{"compound": "CdZn2Se3", "space_group": "Imm2, orthorhombic", "system": "external pressure of 1 GPa", "method": "Stillinger-Weber (force field)", "volume [Å³ per atom]": 23.9}
{"compound": "Pd2Si3", "space_group": "P6_3/mmc, hexagonal", "method": "r2SCAN", "volume [Å³ per atom]": 15.7}
{"compound": "TiPt2S2Se4", "space_group": "Cm, monoclinic", "system": "cell parameters taken from ZrPt2S2Se4", "method": "r2SCAN+D3(BJ)", "calculated band gap [eV]": 0.64}
{"compound": "ordered TaIn0.5Al0.5", "space_group": "I-4m2, tetragonal", "method": "PBEsol", "density of states within about 0.2 eV of the Fermi level [states/eV per atom]": 0.601, "mean Fermi velocity [10⁵ m/s]": 4.156, "shear modulus (Hill average) [GPa]": 52.86, "Young's modulus (Hill average) [GPa]": 142.7, "elastic constant C11 [GPa]": 191.9, "elastic constant C12 [GPa]": 175.2}